DFT results

When a Cr atom occupying a Si lattice site (CrSi) in zinc-blende silicon carbide (neutral, 2 unpaired electrons, 1e20 defects/cm³) is calculated with r²SCAN + T-matrix and Boltzmann transport (remark: this method missed its lab check; leaves out scattering by the defect's spin or reorientation; may not be converged in the phonon mesh), the lattice thermal conductivity reduction at room temperature is 43 % and the 300 K thermal resistivity rise due to defects is 1.5 m K/kW.